Computed values

Q: What does r2SCAN+rVV10 give for Eu-doped tetragonal (P42/nmc) ZrO2 with Eu on 6.25% of cation sites and compensating vacancies on 1.56% of O sites (σ = 0, single SQS configuration, Zr30Eu2O63)?
A: The effective coordination number around Eu is 7.8, the mean bond length around Eu is 2.352 angstrom, the effective coordination number around Zr is 6.7, the mean bond length around Zr is 2.158 angstrom, the effective coordination number around O is 3.4 and the mean bond length around O is 2.168 angstrom.